Simulation summary

Within DFT (r2SCAN), Pd2PtZn2O8 [C2/m] is found to have an effective mass of electrons of 1.08 m_e.
A freestanding sheet of oxovanadium(V) phosphate [P4/nmm] (1L) was studied in DFT (LDA), where its effective mass of electrons equals 1.67 m_e.
Within DFT (r2SCAN), Sn2Ge4Te5S [Pm] (remark: doubtful: the gap is so narrow that the bands may be inverted) is found to have an effective mass of electrons of 0.18 m_e.
FeGeOSe [Pca21] was studied in r2SCAN+rVV10 (remark: not the ground state), where its effective mass of electrons equals 0.88 m_e.
ordered PbS0.2Se0.8 [I4/m] was studied in DFT (r2SCAN), where its effective mass of electrons equals 0.15 m_e.
Within DFT (r2SCAN), BaAl2Ti2O8 [P-3] (remark: doubtful) is found to have an effective mass of electrons of 5.76 m_e.
Cu2HgIn2S5 [Cm] was studied in hybrid DFT (HSE06), where its effective mass of electrons equals 0.12 m_e.
Zn5Te2SSe2 [P1] was studied in DFT (PBEsol), where its effective mass of electrons equals 0.10 m_e.
Within DFT (r2SCAN), CaSn2Te3 [P-3m1] is found to have an effective mass of electrons of 0.19 m_e.
Within DFT (PBEsol), MnAlSi [I4mm] (remark: doubtful) is found to have an effective mass of electrons of 0.99 m_e.
Within DFT (PBEsol), SrS2O6 [R3] is found to have an effective mass of electrons of 0.84 m_e.
Cd6S5Se [C222] was studied in AM05, where its effective mass of electrons equals 0.11 m_e.